Simulation summary

According to r2SCAN+SOC, the PdPt₂Te₆(112̄0) surface (P3̄1m) (thickness t = 10.5 Å) has a density of electronic states g(E) within roughly 0.2 eV on either side of the Fermi level of 0.435 states/eV per atom.
At the SevenNet-0 (machine-learned potential) level, PtSc₆Se₂ (P6̄2m) shows an average volume per atom of 20.2 Å3/atom.